DFT-LDA gives a neutral V_{Ga} center (site 1 of 4) in Ga4N3As [Pmn21, no. 31] (32-atom cell) a density of states within about 0.4 eV of the Fermi level of 0.235 states/eV per atom.
HSE predicts that Hf3ZrCo4Ni4Zn4 [P-43m, no. 215] has a theoretical band gap of 0.00 eV.
GGA-PBEsol gives the (11-20) facet of Hf2PtNiSi2 [R3m, no. 160] (6.3 Å film) a surface energy of 2.35 J/m².
HSE gives a neutral Ga_{As} center (site 2 of 3) in Ga5AlAs6 [P31m, no. 157] (36-atom cell, from the pure elements) (remark: doubtful: it includes the strain energy of another functional's geometry) a formation energy of 2.96 eV.
r²SCAN gives SrTe [P63/mmc, no. 194] a volume of 38.2 Å³ per atom.
rev-vdW-DF2 predicts that the (110) facet of TiNbWAl [P4mm, no. 99] (4.6 Å film) has a density of states within about 0.2 eV of the Fermi level of 1.237 states/eV per atom.
PBEsol+D3(BJ) gives the (10-10) facet of KBiS2 [P-3m1, no. 164] (10.5 Å film) an ionization potential of 4.83 eV.
HSE predicts that the (010) facet of In3AsS3 [Cm, no. 8] (6.1 Å film) has an electron affinity of 4.25 eV.
GGA-PBEsol predicts that a neutral Fe_{Al} center in Fe2Ir4GaAl [P4/mmm, no. 123] (32-atom cell) has a mean outward shift of the defect site's first shell of neighbours of 0.022 Å and a largest shift of a host atom of 0.059 Å.
PET-OMat-S (machine-learned potential) predicts that Ru4PdSi5 [P4/mmm, no. 123] has a bulk modulus of 221 GPa.
GGA-PBEsol predicts that the (11-20) surface of ScIn2N3 [P3m1] (7.0 Å film) has a surface energy of 1.51 J/m².
GGA-PBEsol gives CaNi3CuB [P6/mmm] a density of states within about 0.4 eV of the Fermi level of 0.377 states/eV per atom.
PBEsol+DMFT predicts that MnCr2Se4 [P-1, no. 2] has a largest lasting moment of a d shell in the paramagnet of 4.550 μB and a largest instantaneous moment of a d shell of 4.604 μB.
r2SCAN+rVV10 gives Mn2Ga5 [P4/mbm, no. 127] (remark: doubtful: it includes the strain energy of another functional's geometry) a formation energy of -0.19 eV per atom.
GGA-PBEsol gives the (110) facet of Ag2PdSnF8 [P-1, no. 2] (3.7 Å film) a surface energy of 0.08 J/m².
optB86b-vdW gives a Cl_{O} center (site 2 of 8) in Ga3AlSiO8 [Cm, no. 8] (1 in 16) a theoretical widest gap near the Fermi level of 2.634 eV and a theoretical gap between filled and empty levels of 0.000 eV.